DFT results

Bi2O2S in I4/mmm by vdW-DF-cx -> E_f -1.06 eV per atom
LuAgOSe in Pmn2_1, orthorhombic by r²SCAN+rVV10 -> crystal density 8.97 g/cc, formation energy with respect to competing phases 49 meV per atom, cohesive energy Ec 5.45 eV per atom